Simulation summary

When tetragonal SrAg₂Ga₂ in I4/mmm is calculated with DFT (r2SCAN), the mean Bader charge (Sr) is 1.42 e, the mean Bader charge (Ag) is -0.72 e and the mean Bader charge (Ga) is 0.01 e.
When rhombohedral Bi₂MgZrO₆ in R3 is calculated with DFT (r2SCAN), the mean Bader charge (Bi) is 1.91 e, the mean Bader charge (Mg) is 1.76 e, the mean Bader charge (Zr) is 2.62 e and the mean Bader charge (O) is -1.37 e.
When tetragonal Sc₂CoPtC in P4/mmm is calculated with DFT (r2SCAN), the mean Bader charge (Sc) is 1.70 e, the mean Bader charge (Co) is 0.13 e, the mean Bader charge (Pt) is -1.82 e and the mean Bader charge (C) is -1.71 e.
We ran r2SCAN+U on monoclinic Ba₂Co₃F₁₀ in C2/m and found that its mean Bader charge (Ba) is 1.75 e, its mean Bader charge (Co) is 1.53 e and its mean Bader charge (F) is -0.81 e.